Within SevenNet-0 (machine-learned potential), the Cu(i)⁰ defect in trigonal yttrium oxyselenide (Y2O2Se) (space group No. 164) (supercell size: 30 atoms, reference: pure elements) is found to have an energy of formation of 1.70 eV.

Within PET-OMAD-S (machine-learned potential), the Te(Se)⁰ defect (site 1 of 3) in a sheet of Pt2Se3Te (supercell size: 24 atoms, reference: pure elements) is found to have an energy of formation of 0.12 eV.

The V(Co)⁰ defect in cubic Co4TiSc (space group No. 216) (supercell size: 24 atoms, reference: pure elements) was studied in SevenNet-l3i5 (machine-learned potential), where its energy of formation equals 1.50 eV.

The As(P)⁰ defect in orthorhombic GaInPAs (space group No. 25) (supercell size: 32 atoms, reference: pure elements) was studied in DFT (r2SCAN), where its energy of formation equals 0.03 eV.

The V(Ge)⁰ defect in rhombohedral Ru4GeSi3 (space group No. 146) (supercell size: 32 atoms, reference: pure elements) was studied in DFT (r2SCAN), where its energy of formation equals 2.30 eV.

The V(Si)⁰ defect in FeB-type titanium monosilicide (space group No. 62) (Ti-rich limit, 32-atom supercell) was studied in DFT (r2SCAN) (remark: doubtful: it includes the strain energy of another functional's geometry), where its energy of formation equals 1.33 eV.

The V(C)⁰ defect (site 1 of 3) in orthorhombic Si3C2Ge (space group No. 25) (supercell size: 24 atoms, reference: pure elements) was studied in PET-OMAD-S (machine-learned potential), where its energy of formation equals 2.18 eV.

Within DFT (LDA), the V(Cu)⁰ defect (next to 9 Cu and 3 Pt) in rhombohedral Cu4Pt (space group No. 166) (Cu-rich limit, 35-atom supercell) is found to have an energy of formation of 1.27 eV.

The Pt(Ti)⁰ defect in A15 PtTi3 (Ti-rich limit, 32-atom supercell) was studied in PET-MAD-S 1.6 (machine-learned potential), where its energy of formation equals 1.63 eV.

Within DFT (r2SCAN), the v(Ta)⁰ defect in triclinic NbTaVC3 (space group No. 2) (supercell size: 24 atoms, reference: pure elements) (remark: doubtful: it includes the strain energy of another functional's geometry) is found to have an energy of formation of 4.47 eV.

Within DFT (LDA), the H(i)⁰ defect in cubic ZnMg3O4 (space group No. 221) (supercell size: 32 atoms, reference: pure elements) (remark: doubtful: it includes the strain energy of another functional's geometry) is found to have an energy of formation of 2.54 eV.

Within SevenNet-l3i5 (machine-learned potential), the V(Al)⁰ defect in C15 Al2Sc (Sc-rich limit, 24-atom supercell) is found to have an energy of formation of 0.74 eV.

The Si(C)⁰ defect (next to 4 V) in trigonal VSiC2 (space group No. 156) (supercell size: 32 atoms, reference: pure elements) was studied in PET-MAD-S 1.6 (machine-learned potential), where its energy of formation equals 3.20 eV.

Within DFT-PBE, a neutral Li interstitial in InAl3Sb4 (space group Pmm2) (32-atom cell, from the pure elements) (remark: doubtful) is found to have an energy of formation of -0.05 eV.

The Ga(i)⁰ defect in monoclinic Ga2CS (space group No. 8) (+3.6% biaxial epitaxial strain on (10-10) (ordered-phase indexing), 32-atom simulation cell, elemental phases as reference) was studied in PET-OMat-S+D3(BJ) (machine-learned potential), where its energy of formation equals 2.20 eV.

The V(Te)⁰ defect (site 3 of 3) in triclinic Sb4S3Te3 (space group No. 1) (supercell size: 40 atoms, reference: pure elements) was studied in DFT (LDA) (remark: doubtful: it includes the strain energy of another functional's geometry), where its energy of formation equals 1.62 eV.

The V(Cr)⁰ defect in cubic iron chromium sulfide (FeCr2S4) (space group No. 227) (supercell size: 28 atoms, reference: pure elements) was studied in SevenNet-l3i5 (machine-learned potential), where its energy of formation equals 2.16 eV.

A neutral Ir vacancy in Li2IrIn (space group F-43m) (32-atom cell, from the pure elements) was studied in DFT-PBE (remark: doubtful: it includes the strain energy of another functional's geometry), where its energy of formation equals 0.22 eV.

Within SCAN, the Sb(As)⁰ defect in triclinic BiSbAs2O10 (space group No. 2) (supercell size: 28 atoms, reference: pure elements) (remark: doubtful: it includes the strain energy of another functional's geometry) is found to have an energy of formation of 0.53 eV.

The Cs(i)⁰ defect in orthorhombic PbCs2O3 (space group No. 63) (supercell size: 36 atoms, reference: pure elements) was studied in DFT (LDA) (remark: doubtful: it includes the strain energy of another functional's geometry), where its energy of formation equals -0.04 eV.

Within DFT-PBE, a neutral In vacancy (site 3 of 3) in In3Ga3PAs5 (space group P3m1) (36-atom cell, from the pure elements) (remark: doubtful) is found to have an energy of formation of 2.71 eV.

Within PET-OMat-S (machine-learned potential), the V(N)⁰ defect in hexagonal TiHfN2 (space group No. 187) (supercell size: 36 atoms, reference: pure elements) is found to have an energy of formation of 3.22 eV.

Within DFT-PBEsol, a neutral Tl vacancy (next to 3 P and 1 Sb) in Tl3Al3P3SbAs2 (space group P31m) (36-atom cell, from the pure elements) is found to have an energy of formation of 2.88 eV.

Within DFT (r2SCAN), the V(Al)⁰ defect (next to 8 Al and 4 Cu) in orthorhombic CuAl2 (space group No. 63) (Al-rich limit, 36-atom supercell) is found to have an energy of formation of 0.50 eV.

The V(S)⁰ defect in rhombohedral ZnHgSSe (space group No. 160) (supercell size: 28 atoms, reference: pure elements) was studied in rev-vdW-DF2 (remark: doubtful: it includes the strain energy of another functional's geometry), where its energy of formation equals 0.99 eV.

Within SevenNet-0 (machine-learned potential), a neutral Sn vacancy in SnSi3 (space group P3m1) (36-atom cell, Sn-rich) is found to have an energy of formation of 1.34 eV.

Within optB86b-vdW, the V(Ge)⁰ defect (site 5 of 6) in monoclinic SiGe (space group No. 8) (Si-rich limit, 36-atom supercell) (remark: doubtful: it includes the strain energy of another functional's geometry) is found to have an energy of formation of 3.16 eV.

Within SevenNet-l3i5 (machine-learned potential), a neutral Re vacancy in MoReS3Se (space group P3m1) (24-atom cell, from the pure elements) (remark: doubtful: it includes the strain energy of another functional's geometry) is found to have an energy of formation of 1.21 eV.

The As(Sb)⁰ defect in orthorhombic Al2Ga2SbAs3 (space group No. 38) (supercell size: 48 atoms, reference: pure elements) was studied in vdW-DF-C09 (remark: doubtful: it includes the strain energy of another functional's geometry), where its energy of formation equals -0.92 eV.

The v(V)⁰ defect in trigonal TiVNb2N4 (space group No. 164) (supercell size: 32 atoms, reference: pure elements) was studied in PET-OMat-S (machine-learned potential), where its energy of formation equals 2.76 eV.

The V(O)⁰ defect (site 2 of 6) in trigonal Zn5CaO6 (space group No. 156) (supercell size: 36 atoms, reference: pure elements) was studied in MACE-MPA-0+D3(BJ) (machine-learned potential), where its energy of formation equals 4.46 eV.

Within SevenNet-l3i5 (machine-learned potential), the V(O)⁰ defect (4-fold site) in hexagonal AlInO3 (space group No. 194) (supercell size: 30 atoms, reference: pure elements) is found to have an energy of formation of 4.57 eV.